Simulation summary

harmonic transition-state theory on rev-vdW-DF2 run on splitting of chemisorbed Mo(C₂H₅) into a molybdenum adatom and adsorbed C₂H₅ on Mo(110) (remark: this method missed its lab check on barriers) finished: log10 of the forward rate constant in s⁻¹ (200 °C) = 11.0, log10 of the forward rate constant in s⁻¹ (300 °C) = 11.3, log10 of the forward rate constant in s⁻¹ (400 °C) = 11.5, log10 of the backward rate constant in s⁻¹ (300 °C, per site at unit coverages) = 8.4
harmonic transition-state theory on optB88-vdW//rev-vdW-DF2 run on reaction of adsorbed cyclo[C(C)CHCHC(CC)CHCH] with adsorbed O to adsorbed cyclo[C(C)CCHC(CC)CHCH] and OH on Ru(0001) (remark: the same calculation in rev-vdW-DF2 missed its lab check on barriers; the barrier may be too low, as DFT didn't follow the whole path) finished: log10 of the forward rate constant in s⁻¹ (200 °C, per site at unit coverages) = -7.1, log10 of the forward rate constant in s⁻¹ (300 °C, per site at unit coverages) = -3.4, log10 of the forward rate constant in s⁻¹ (400 °C, per site at unit coverages) = -0.9, log10 of the backward rate constant in s⁻¹ (300 °C, per site at unit coverages) = 5.7